Calculated properties

## amorphous InGaZnO4 with a low mass density of 5.53 g cm⁻³, O atom (bonded to 2 In and 1 Ga at 1.84 to 2.10 Å), defect-free, quenched sample 3
HSE06 on r²SCAN geometries results
remark: such values missed their lab check; a learned potential made the glass
quadrupole coupling C_Q of ¹⁷O: 6.29 MHz